Calculated properties

DFT (r2SCAN) run on baddeleyite-type HfO2, Ti–vacancy complex (Ti_Hf–V_O), minimum-energy configuration at every charge state (remark: not checked against measurements) finished: lowest of the three principal elastic dipole components, charge +2, Fermi level pinned to the VBM (positive = lattice dilation) = -13.6 eV, middle eigenvalue of the elastic dipole tensor, charge state +2, E_F at the valence band maximum (positive for lattice expansion) = -4.6 eV, largest principal value of the elastic dipole tensor in charge state +2 with the Fermi level at the VBM (positive for lattice expansion) = -0.2 eV
DD-r2SCAN run on alpha-Al2O3 (R-3c), Hf on Al's site next to Zn on Al's site, in its lowest form at each charge (remark: the supercell may bias an open shell's anisotropy; not checked against measurements) finished: lowest of the three principal elastic dipole components, charge -1, Fermi level pinned to the VBM (positive = lattice dilation) = 21.1 eV, middle eigenvalue of the elastic dipole tensor, charge state -1, E_F at the valence band maximum (positive for lattice expansion) = 32.1 eV, largest principal value of the elastic dipole tensor in charge state -1 with the Fermi level at the VBM (positive for lattice expansion) = 37.1 eV